Computed values

| formula | space group | functional | remark | mixing enthalpy with respect to Pm3̄m Cu₃Ga and Pm3̄m Au₃Ga [meV atom⁻¹] |
|---|---|---|---|---|
| Cu₃Au₃Ga₂ | Fmmm | PBEsol+D3(BJ) | doubtful: it includes the strain energy of another functional's geometry | 0.334 |
| Cu₅AuGa₂ | I4/mmm | PET-OMAD-S (machine-learned potential) | doubtful: the cell and its end members may not have kept one structure | 12.15 |